Simulation summary

- Ta2SiC (space group P63/mmc): MACE-MPA-0 (machine-learned potential) elastic constant C44 164.3 GPa, Poisson's ratio (Hill average) 0.283, longitudinal speed of sound in a polycrystal 5.726 km/s, transverse speed of sound in a polycrystal 3.149 km/s, elastic Debye temperature 437.0 K
- AgCuCdSiTe<sub>4</sub> (space group No. 82): PET-OMat-S (machine-learned potential) (remark: without LO-TO splitting) highest zone-center phonon frequency 331 cm⁻¹
- AsSI (space group P3m1), on the lattice of SbSI: HSE06+D3 mean distance to the nearest neighbour 2.717 Å, mean distance from the As site to its 3 nearest neighbours 2.576 Å
- Li2BeSiSe4 (space group I-4): GGA-PBEsol mean electron effective mass 0.41 electron masses